Computed values

Compound, Symmetry, System, Method, a_iso(¹⁴N) [MHz], ¹⁴N anisotropic hyperfine constant b (A∥ = a + 2b) [MHz], ¹⁴N quadrupole coupling constant e²qQ/h [MHz], N↑ − N↓ in the atom's Voronoi cell [electrons]
wurtzite AlN, P63mc, "Ir on Al's site, charge 0, spin 1, about C3v symmetry, nucleus: N with 4 Al at 1.87 to 1.90 Å, 4.79 Å from the atom with the most spin, mean of 6 alike", DD-PBE0 on HSE06 geometries, 1.26, 0.29, -0.28, 0.009